{"formula": "AlAs2O7Rb", "sg": "P-1, No. 2", "xc": "r2SCAN shifted to the HSE06 gap", "direct absorption edge (α = 1 μm⁻¹) [eV]": 5.98, "calculated absorption onset energy minus bandgap [eV]": 0.54, "direct absorption edge (α = 10 μm⁻¹) [eV]": 6.64, "optical absorption coefficient for vertical transitions at a wavelength of 589 nm [per μm]": 0.00, "photovoltaic efficiency limit of a 0.5 μm film from direct optical transitions [%]": 0.0}
{"formula": "CFe2Ge2YZr", "sg": "Cm, No. 8", "xc": "r²SCAN", "44 component of the elastic stiffness tensor in Voigt notation [GPa]": 114, "55 component of the elastic stiffness tensor in Voigt notation [GPa]": 72.6, "66 component of the elastic stiffness tensor in Voigt notation [GPa]": 78.0, "15 component of the elastic stiffness tensor in Voigt notation [GPa]": 16.0, "25 component of the elastic stiffness tensor in Voigt notation [GPa]": 0.3, "35 component of the elastic stiffness tensor in Voigt notation [GPa]": -10.2}
{"formula": "Hf2Ni4ZnAl", "sg": "P-3m1", "xc": "r²SCAN", "11 component of the elastic stiffness tensor in Voigt notation [GPa]": 257, "12 component of the elastic stiffness tensor in Voigt notation [GPa]": 134, "13 component of the elastic stiffness tensor in Voigt notation [GPa]": 117, "33 component of the elastic stiffness tensor in Voigt notation [GPa]": 260, "44 component of the elastic stiffness tensor in Voigt notation [GPa]": 62.9, "14 component of the elastic stiffness tensor in Voigt notation [GPa]": 7.8}
{"formula": "hibonite (calcium hexaaluminate)", "xc": "HSE06", "calculated band gap [eV]": 6.4}
{"formula": "FeKPuSe3", "sg": "P2_1/m, No. 11", "xc": "r2SCAN+rVV10", "nearest-neighbour Fe–Se distance [Å]": 2.42, "nearest-neighbour Pu–Se distance [Å]": 2.88, "nearest-neighbour K–Se distance [Å]": 3.28}
{"formula": "I5MnRb2", "sg": "I4mm, No. 107", "xc": "r2SCAN+U+rVV10", "m_e* [m_e]": 0.70}
{"formula": "KMnP", "sg": "P4/nmm, No. 129", "xc": "r²SCAN", "Pugh's ratio B/G": 1.35, "P-wave velocity V_P [km s⁻¹]": 4.52, "speed of sound (transverse waves) [km s⁻¹]": 2.76, "v_m [km s⁻¹]": 3.05, "Debye temperature (Θ_D) [K]": 320, "minimum lattice thermal conductivity [W/m·K]": 0.70}
{"formula": "AlFe2Ir2Ti2Zn", "sg": "P-4m2, No. 115", "xc": "r²SCAN", "Ti-3d N(E_F) per eV per Ti atom": 0.20, "Fe-3d N(E_F) per eV per Fe atom": 0.44, "Ir-5d N(E_F) per eV per Ir atom": 0.16, "Zn-3d N(E_F) per eV per Zn atom": 0.010, "Al-3p N(E_F) per eV per Al atom": 0.10}
{"formula": "Mo8NbTa2", "sg": "C2/m, No. 12", "xc": "r²SCAN", "11 component of the elastic stiffness tensor in Voigt notation [GPa]": 439, "12 component of the elastic stiffness tensor in Voigt notation [GPa]": 154, "13 component of the elastic stiffness tensor in Voigt notation [GPa]": 163, "22 component of the elastic stiffness tensor in Voigt notation [GPa]": 448, "23 component of the elastic stiffness tensor in Voigt notation [GPa]": 155, "33 component of the elastic stiffness tensor in Voigt notation [GPa]": 438}
{"formula": "SrCaFeO4", "sg": "I4mm", "xc": "r2SCAN+U", "heat of formation [eV/atom]": -2.5}
{"formula": "FeSe5Th2", "sg": "C2/c, No. 15", "xc": "r²SCAN", "44 component of the elastic stiffness tensor in Voigt notation [GPa]": 37.3, "55 component of the elastic stiffness tensor in Voigt notation [GPa]": 42.9, "66 component of the elastic stiffness tensor in Voigt notation [GPa]": 28.5, "15 component of the elastic stiffness tensor in Voigt notation [GPa]": 3.3, "25 component of the elastic stiffness tensor in Voigt notation [GPa]": 0.1, "35 component of the elastic stiffness tensor in Voigt notation [GPa]": -1.3}
{"formula": "NbNi2Sn", "sg": "P6_3/mmc, No. 194", "xc": "r²SCAN", "real part ε_1 of the complex permittivity for 633 nm light": 17, "dielectric loss factor ε″ at 633 nm wavelength": 30}
{"formula": "In3IrLa3Si2", "sg": "P-62m, No. 189", "xc": "r²SCAN", "La 5d orbital occupancy per atom": 2.2, "occupied La 5d band centre relative to E_F [eV]": -2.47, "La 4f orbital occupancy per atom": 0.2, "occupied La 4f band centre relative to E_F [eV]": -1.89, "Ir 5d orbital occupancy per atom": 8.0, "occupied Ir 5d band centre relative to E_F [eV]": -2.55}
{"formula": "Lu2Po4Yb", "sg": "P2/m, No. 10", "xc": "r2SCAN+rVV10", "imaginary dielectric function ε_2 (interband only) at 3 eV": 10, "imaginary dielectric function ε_2 (interband only) at 5 eV": 11}
{"formula": "C39H32CuIOP2", "sg": "P1, No. 1", "xc": "r2SCAN+rVV10", "heat of formation [eV/atom]": 0.0}
{"formula": "Ba3Rh3Sn", "sg": "Cmcm, No. 63", "xc": "r²SCAN", "bulk modulus B [GPa]": 50}
{"formula": "CaCu2F9", "sg": "P321", "xc": "r²SCAN", "hole effective mass in the ab plane [m_e]": 14}
{"formula": "Nb4TaW4", "sg": "I4/mmm, No. 139", "xc": "r²SCAN", "EFG V_zz (Ta) [×10²¹ V/m²]": -0.92, "Ta-site field-gradient asymmetry parameter": 0.00, "absolute value of eQV_zz/h at the tantalum nucleus [MHz]": 70.2, "highest NQR transition frequency for Ta [MHz]": 15.1, "EFG V_zz (Nb) [×10²¹ V/m²]": -1.11, "Nb-site field-gradient asymmetry parameter": 0.21}
{"formula": "C2H3N5O2", "sg": "P2_1/c, No. 14", "xc": "r2SCAN+rVV10", "electron density-of-states effective mass [m_e]": 18, "effective density of states for electrons at T = 300 K [cm⁻³]": 1.9e+21, "CB1–CB2 separation [eV]": 0.00, "effective mass of holes [m_e]": 23, "effective hole mass for density of states calculations [m_e]": 18, "effective density of states in the valence band at 300 K [cm⁻³]": 1.9e+21}
{"formula": "Au2C2NbTi3", "sg": "P3m1, No. 156", "xc": "r²SCAN", "C 2p orbital occupancy per atom": 3.3, "occupied C 2p band centre relative to E_F [eV]": -3.72}
{"formula": "Tl3InCr2Cl9", "sg": "P-3m1", "xc": "r2SCAN+U+rVV10", "heat of formation [eV/atom]": -1.2}
{"formula": "Sr4MgTi3O12", "sg": "Im-3m", "xc": "r²SCAN", "Sr-4d N(E_F) per eV per Sr atom": 0.034, "Ti-3d N(E_F) per eV per Ti atom": 0.034, "O-2p N(E_F) per eV per O atom": 0.57}
{"formula": "AuInN2Zr4", "sg": "P-6m2, No. 187", "xc": "r²SCAN", "reflectivity for light of wavelength 450 nm [%]": 50, "reflectivity for light of wavelength 550 nm [%]": 49, "reflectivity for light of wavelength 633 nm [%]": 57, "reflectivity for light of wavelength 650 nm [%]": 58}
{"formula": "La8NiGa2", "sg": "C2/m", "xc": "r²SCAN", "11 component of the elastic stiffness tensor in Voigt notation [GPa]": 48.5, "12 component of the elastic stiffness tensor in Voigt notation [GPa]": 34.7, "13 component of the elastic stiffness tensor in Voigt notation [GPa]": 22.4, "22 component of the elastic stiffness tensor in Voigt notation [GPa]": 62.1, "23 component of the elastic stiffness tensor in Voigt notation [GPa]": 39.6, "33 component of the elastic stiffness tensor in Voigt notation [GPa]": 55.0}
{"formula": "I2LaO2U", "sg": "P4mm, No. 99", "xc": "r2SCAN+rVV10", "ΔE_hull [meV atom⁻¹]": 2, "E_coh [eV/atom]": 5.94, "ρ [g/cm^3]": 7.17, "formation energy per atom including spin-orbit coupling [eV/atom]": -2.768}
{"formula": "Cu4PdSc5", "sg": "P4/mmm, No. 123", "xc": "r²SCAN", "atomic volume [Å³ per atom]": 17}
{"formula": "CoCrIr3", "sg": "P-1, No. 2", "xc": "r²SCAN", "maximum ρλ over the transport axes [×10⁻¹⁶ Ω m²]": 25.1}
{"formula": "F6FeZr", "sg": "P-1, No. 2", "xc": "r2SCAN+U", "electron m* at 8° relative to [101] [m_e]": 4.5, "electron m* at 12° relative to [10−1] [m_e]": 13}
{"formula": "Cl5CoGd4", "sg": "C2/m, No. 12", "xc": "r2SCAN+rVV10", "electron density-of-states effective mass [m_e]": 4.7, "effective density of states for electrons at T = 300 K [cm⁻³]": 2.5e+20, "energy difference from the first conduction band to the next with the same spin [eV]": 0.21, "effective mass of holes [m_e]": 2.2, "effective hole mass for density of states calculations [m_e]": 3.4, "effective density of states in the valence band at 300 K [cm⁻³]": 1.6e+20}
{"formula": "Ti6IrAs2", "sg": "P-62m", "xc": "r²SCAN", "calculated E_g^SOC [eV]": 0.00}
{"formula": "B2Ba2O6Zn", "sg": "R-3m, No. 166", "xc": "r2SCAN shifted to the HSE06 gap", "direct absorption edge (α = 1 μm⁻¹) [eV]": 6.32, "calculated absorption onset energy minus bandgap [eV]": 0.66, "direct absorption edge (α = 10 μm⁻¹) [eV]": 7.49, "optical absorption coefficient for vertical transitions at a wavelength of 589 nm [per μm]": 0.00, "photovoltaic efficiency limit of a 0.5 μm film from direct optical transitions [%]": 0.0}
{"formula": "BPd3", "sg": "Imm2, No. 44", "xc": "r²SCAN", "400–700 nm absorption cross section per volume of a sphere in water in the small-particle limit [μm²/μm³]": 20, "700–1350 nm absorption cross section per volume of a sphere in water in the small-particle limit [μm²/μm³]": 4.6}